{"compound": "monoclinic gallia", "system": "calcium incorporated on the gallium sublattice paired with zirconium incorporated on the gallium sublattice (Ca_Ga–Zr_Ga), charge +1, spin 1/2, on the Ga site with 6 O at a mean 2.00 Å and the Ga site with 6 O at a mean 2.00 Å, about C1 symmetry, nucleus: Ga with 4 O at 1.80 to 1.91 Å, 1.91 Å from the atom with the most spin", "method": "PBEsol on HSE06 geometries", "remark": "the isotropic part lacks core polarization", "isotropic ⁶⁹Ga hyperfine coupling a [MHz]": -55.3, "axial ⁶⁹Ga hyperfine coupling b (A∥ = a + 2b) [MHz]": 1.50}
{"compound": "wurtzite gallium mononitride", "system": "manganese incorporated on the gallium sublattice paired with interstitial fluorine (Mn_Ga–F_i), charge 0, spin 3/2, about Cs symmetry, nucleus: Ga with 4 N at 1.93 to 1.96 Å, 3.19 Å from the atom with the most spin, mean of 2 alike", "method": "DD-PBE0 on HSE06 geometries", "remark": "the isotropic part lacks core polarization", "isotropic ⁶⁹Ga hyperfine coupling a [MHz]": 19.7, "axial ⁶⁹Ga hyperfine coupling b (A∥ = a + 2b) [MHz]": 0.56}
{"compound": "ZB gallium monoarsenide", "system": "interstitial tantalum (Ta_i), charge +2, spin 3/2, about Td symmetry, nucleus: Ga with 4 As at 2.44 to 2.47 Å, 6.22 Å from the atom with the most spin, mean of 12 alike", "method": "DD-PBE0 on HSE06 geometries", "remark": "the isotropic part lacks core polarization", "isotropic ⁶⁹Ga hyperfine coupling a [MHz]": 3.26, "axial ⁶⁹Ga hyperfine coupling b (A∥ = a + 2b) [MHz]": 0.15}
{"compound": "w-aluminium nitride", "system": "gallium incorporated on the aluminum sublattice paired with zirconium incorporated on the aluminum sublattice (Ga_Al–Zr_Al), charge 0, spin 1/2, about Cs symmetry, nucleus: Ga with 4 N at 1.92 to 1.96 Å, part of the defect, 3.32 Å from the atom with the most spin", "method": "HSE06 hybrid DFT", "remark": "the isotropic part lacks core polarization", "isotropic ⁶⁹Ga hyperfine coupling a [MHz]": 102, "axial ⁶⁹Ga hyperfine coupling b (A∥ = a + 2b) [MHz]": 4.29}
{"compound": "cubic gallium monophosphide", "system": "magnesium incorporated on the gallium sublattice paired with a phosphorus vacancy (Mg_Ga–V_P), charge +1, spin 1/2, about C3v symmetry, nucleus: Ga with 4 P at 2.36 to 2.39 Å, 3.66 Å from the atom with the most spin, mean of 6 alike", "method": "PBEsol on HSE06 geometries", "remark": "this charge is never the stable one; the isotropic part lacks core polarization", "isotropic ⁶⁹Ga hyperfine coupling a [MHz]": 27.0, "axial ⁶⁹Ga hyperfine coupling b (A∥ = a + 2b) [MHz]": 1.77}